Simulation summary

formula; space group; system; functional; result
CdIn3AsTe4; P1; -; HSE06; "calculated smallest direct gap 1.35 eV; calculated electronic band gap Eg with SOC included 1.09 eV"
Pb15BiSe16; Im-3m; -; r2SCAN+rVV10; incompressibility 55 GPa
CeZnGeO; P4/nmm; -; r2SCAN; "shear modulus μ 52 GPa; tensile modulus 125 GPa"
Pt3TlAs; P4mm; -; r2SCAN+rVV10; incompressibility 144 GPa
Rb2PdP2; Cmcm; -; r2SCAN+rVV10; magnetization M 0.00 μB per atom
Li4Bi2O5; P-1; -; DD-r2SCANH with spin-orbit coupling; lowest direct band-to-band transition energy minus band gap in DD-r2SCANH 0.04 eV
Cu2MgSnTe4; I-4; -; r2SCAN; E_f -0.38 eV/atom
CaSc2Au3; P4/mmm; -; r2SCAN; incompressibility 89 GPa
Mg3Si2O5(OH)4; P31m; -; DD-r2SCANH; calculated VBM–CBM gap 8.88 eV
ordered Pt3Cd0.5Zn1.5; P21/m; -; r2SCAN; incompressibility 200 GPa
CdInAsS; R3m; neutral In vacancy; r2SCAN+rVV10; vacancy-induced Δμ_tot 0.00 μB
LiSc4O5; I4/m; -; r2SCAN; volume per atom 10.5 Å^3/atom
hexagonal Laves phase FeBe2; -; -; r2SCAN; incompressibility 154 GPa
HfSn15S32; R-3m; -; r2SCANh; volume per atom 23.5 Å^3/atom
Sc4RhIn3; Im-3m; -; r2SCAN; E_f -0.59 eV/atom
Ta2N; P-31m; -; r2SCAN, for its lowest face; "surface energy γ 2.44 J m⁻²; electron work function 4.18 eV"
Bi2AsS2; C2/m; -; r2SCAN+rVV10; "ρ 7.17 g/cm3; energy relative to the most stable decomposition products 15 meV atom⁻¹; cohesive energy per atom 3.14 eV/atom"
Na5H7Se4O18; P-1; -; r2SCAN; "shear modulus μ 18 GPa; tensile modulus 45 GPa"
MgGa5; P-62m; -; r2SCAN; calculated VBM–CBM gap 0.00 eV
AgHg3Cl8; P-1; -; r2SCAN+rVV10; volume per atom 25.8 Å^3/atom
(001)-oriented zirconium silicon sulfide surface; P4/nmm; -; r2SCAN; vacuum work function 4.78 eV
Ca6Mg2Cd; P42/mnm; -; r2SCAN+rVV10; "ρ 2.18 g/cm3; energy relative to the most stable decomposition products 12 meV atom⁻¹; cohesive energy per atom 2.14 eV/atom; electronic DOS g(EF) 0.73 per eV per atom"
CaAs2O6; P-31m; -; HSE06; "HSE06 Fermi surface complexity factor for electrons 1; smallest principal electron effective mass (HSE06) 0.42 m₀; maximum eigenvalue of the electron effective mass tensor at the HSE06 level 0.64 m₀; min[E_CB2(k) − E_CB1(k)] for k near the CBM (HSE06) 1.87 eV; assured Fermi surface complexity factor for electrons from HSE06 1; assured DOS mass md* for electrons from HSE06 0.47 m₀"
SrLaCl5; C2/c; -; r2SCAN; magnetization M 0.00 μB per atom